Calculated properties

Compound, Symmetry, Theory, Result
C5Si7, Cm, PET-OMat-S (machine-learned potential), ΔH_f 0.46 eV/atom
LiScO2 (lithium scandium oxide), I41/amd, vdW-DF, volume 10.7 Å^3/atom